Simulation summary

When Ti3Cu4Ga2 (P-62m) is calculated with DFT-PBEsol (remark: without LO-TO splitting), the highest Γ-point phonon frequency is 285 cm-1.
We ran DFT-r2SCAN on TiSi$_2$C$_3$ (P6$_3$mc, No. 186) and found that its formation energy from the elements is -0.26 eV/atom.
We ran DFT-PBEsol on TiPSe (Immm, No. 71) and found that its lowest optical-branch frequency at the BZ center (negative for an imaginary mode) is 137.6 cm-1.
We ran r2SCAN+SOC on AgCo$_2$Sc (P4/mmm, No. 123) and found that its net magnetic moment μ is 0.44 μ_B/atom.
We ran r2SCAN+D3(BJ)-ATM on TiZrHf$_4$N$_4$ (P2/m, No. 10) and found that its volume per atom is 13.5 Å^3/atom.
When TiTa2Si2C5 (P3m1) is calculated with RPA@r2SCAN, the formation energy from the elements is -0.10 eV/atom.
We ran rVV10 on Zr$_3$Te$_2$S$_2$Se$_2$ (Cm, No. 8) and found that its volume per atom is 27.1 Å^3/atom.
We ran SevenNet-0 (machine-learned potential) on YInSe2S (Cc) and found that its incompressibility is 51 GPa.